Computed values

[HSE06 ΔSCF on r2SCAN+rVV10 geometries] hydroxyl-covered wurtzite-type ZnO(0001) bearing 5.6 bridge-bonded OH groups per square nanometer, surface Zn atom (bonded to 4 O, and to I of the adsorbate; 1.1 Å below the adsorbate-free surface's top heavy atom) beside the adsorbed product of the step O-H* + SnI4 → O-SnI3* + HI, adsorbed at a surface density of 0.92 × 10¹⁴ per cm² (remark: its lab check passed, but had no case like this; the slab has an unscreened polarization field; the slab's own field lowers the top's lines by roughly 0.2 eV against the substrate's; its calibration, in a metal, may not carry over; the product may have lower forms): E_B(Zn 2p3/2) (adsorbate-free surface E_vac = 0, calibrated to one experimental line) = 1024.52 eV